| compound | symmetry | system | method | result |
|---|---|---|---|---|
| Lu3AlC | Pm-3m | on the lattice of Sc3AlC | DFT-r2SCAN | electronic DOS in a window of about ±0.2 eV centered on the Fermi energy 0.158 states/eV per atom |
| ordered In₀.₂₅Ga₀.₇₅P₀.₂₅Sb₀.₇₅ | P3m1, No. 156 | at the lattice parameters of InGa₃PAs₃ | DFT-PBEsol | electronic DOS in a window of about ±0.2 eV centered on the Fermi energy 0.140 states/eV per atom |
| intermetallic NiCu₂Al | F-43m, No. 216 | at the lattice parameters of PtCu₂Al | DFT-PBEsol | electronic DOS in a window of about ±0.2 eV centered on the Fermi energy 0.437 states/eV per atom; average Fermi velocity 7.677 10⁵ m/s; largest local spin magnetic moment μ_spin 0.000 Bohr magnetons |
| D022 Al₃Ta | - | - | PBEsol+SOC | electronic DOS in a window of about ±0.2 eV centered on the Fermi energy 0.165 states/eV per atom; average Fermi velocity 3.144 10⁵ m/s |
| intermetallic CuGaAl | F-43m, No. 216 | - | TPSS | electronic DOS in a window of about ±0.2 eV centered on the Fermi energy 0.281 states/eV per atom; average Fermi velocity 11.82 10⁵ m/s |
| lanthanum copper carbide (La₂CuC) | Immm, No. 71 | - | DFT-r2SCAN | electronic DOS in a window of about ±0.2 eV centered on the Fermi energy 0.711 states/eV per atom; average Fermi velocity 3.320 10⁵ m/s; free-carrier plasma energy averaged over all directions 3.349 eV; orientation-averaged ρλ product 18.93 10⁻¹⁶ Ω m² |
| hafnium vanadium carbide (Hf₃VC₄) | Pm-3m, No. 221 | - | DFT-PBEsol | electronic DOS in a window of about ±0.2 eV centered on the Fermi energy 0.326 states/eV per atom; Voigt–Reuss–Hill shear modulus 188.9 GPa; polycrystalline Young's modulus (Hill) 454.7 GPa; elastic tensor component C11 545.3 GPa; elastic tensor component C12 110.7 GPa; elastic tensor component C44 172.1 GPa |
| ZrZnSb2 | Amm2 | - | DFT-r2SCAN | electronic DOS in a window of about ±0.2 eV centered on the Fermi energy 0.543 states/eV per atom; free-carrier plasma energy averaged over all directions 5.058 eV; orientation-averaged ρλ product 13.62 10⁻¹⁶ Ω m² |